Computed values

r²SCAN+rVV10 predicts that the reaction H2O(g) + H* → OH* + H2(g) (exchange with a surface group; the molecule's H atom bonds to the surface group's H atom, and the rest of the molecule stays on the surface) at a surface In atom on otherwise clean InN(11-20) (1.40 nm² cell) (remark: the saddle covers only part of the step) has a q_Bader of the reacting In atom at the TS of 1.54 e and a q_Bader of the reacting O atom at the TS of -1.25 e. HSE06 gives Mg on Al's site next to Zn on Al's site in wurtzite AlN (P63mc) (charge -1, spin 1/2, about Cs symmetry, nucleus: Al with 4 N at 1.85 to 1.91 Å, 2.97 Å from the atom with the most spin) a ²⁷Al quadrupolar coupling constant of -4.22 MHz, an asymmetry of the EFG tensor of 0.43, a N↑ − N↓ in the atom's Voronoi cell of -0.003 electrons, a p-orbital spin population in the atom's PAW sphere of -0.001 electrons and an atomic d spin population ρd (PAW sphere) of -0.001 electrons. PBE0-D3(BJ) on r²SCAN+rVV10 geometries gives the reaction As-Se + HF → As-F + H-Se of one molecule with one As-Se bond in vitreous As2Se3 (one bond chosen for product stability, 2.43 Å long, coordination 3 Se at the attacked As and 2 As at the leaving Se, angle at that Se 88°) (remark: a learned potential made the glass; the highest of 3 saddles) a calculated Γ-point band gap of the cell at the transition state of 2.14 eV. CCSD(T)//ωB97X-D3(BJ) gives the gas-phase dissociation Hf(MeCp)Me → Hf(MeCp) + CH3 (remark: not checked against measurements; spin-contaminated) a bond cleavage energy at 0 K of 2.93 eV. r²SCAN gives a Mo–F defect pair (Mo(In)–F(i)) in cubic indium sesquioxide (most stable geometry for each charge state) (remark: the supercell may bias an open shell's anisotropy; not checked against measurements) a (dE_f/dε_∥)_min over orientations, (001) biaxial strain, tension positive, q = 0 of -19 meV/%, a max. slope of formation energy vs. (001) biaxial tensile strain across orientational variants of the defect, charge 0 of -5 meV/%, a minimum ∂E_form/∂ε over orientations, uniaxial tension along [110] with lateral relaxation, charge state 0 of -22 meV/% and a strain derivative of the defect formation energy for uniaxial stress along [110] (tensile strain positive), charge state 0, maximum over defect orientations of 12 meV/%. r²SCAN molecular dynamics gives the recoil ejection of Si(OH)2 from the surface of Si0.5Ge0.5(100) (2×1), H-capped on every dimer atom, with 13.1 nm⁻² of extra O added (Si(OH)2 given 12.34 eV along the outward surface normal as one unit, bound by 2 Si-O bonds, Si 1.80 Å beneath the top atom, 1.22 nm² cell, T = 0 K, one MD run, leaving fragment counted as the kicked atoms and any ligands that stayed on them, without those that detached) a magnetization inside the outgoing fragment's atomic spheres at 8.46 fs of 0.00 μB, a magnetization inside the outgoing fragment's atomic spheres at 19.42 fs of 0.00 μB, a magnetization inside the outgoing fragment's atomic spheres at 34.04 fs of 0.00 μB, a magnetization inside the outgoing fragment's atomic spheres at 57.27 fs of 0.00 μB and a magnetization inside the outgoing fragment's atomic spheres at 102.44 fs of 0.00 μB. DD-r²SCAN gives a substitutional Ge impurity at the Al site (Ge(Al)) in sapphire (aluminium oxide) (spin magnetic moments of 1 and 0 μB in charge states -2 and -3, respectively) (remark: one charge is never the lowest (negative U)) a charge-state transition level (2-/3-) referenced to the VBM of 8.88 eV and a charge-state transition level (2-/3-) under the CBM of 1.27 eV. r²SCAN predicts that Sn on In's site next to a vacancy of As in CuAu-I ordered InGaAs2 (P-4m2) (In and Ga in alternate (001) planes (the real alloy is mostly random), charge 0) (remark: such values missed their lab check, which had only other elements; one k-point can split like atoms by about 0.3 eV) has an initial-state ΔBE(In 3d) vs. defect-free crystal (single atom at r = 2.4 Å from defect center) of 0.41 eV, an initial-state ΔBE(Ga 2p) vs. defect-free crystal (single atom at r = 3.0 Å from defect center) of -0.06 eV, an initial-state ΔBE(Ga 2p) vs. defect-free crystal (single atom at r = 3.6 Å from defect center) of 0.52 eV, an initial-state ΔBE(Ga 2p) vs. defect-free crystal (single atom at r = 4.3 Å from defect center) of -0.08 eV, an initial-state ΔBE(In 3d) vs. defect-free crystal (single atom at r = 4.4 Å from defect center) of 0.06 eV and an initial-state ΔBE(Ga 2p) vs. defect-free crystal (single atom at r = 4.4 Å from defect center) of -0.10 eV.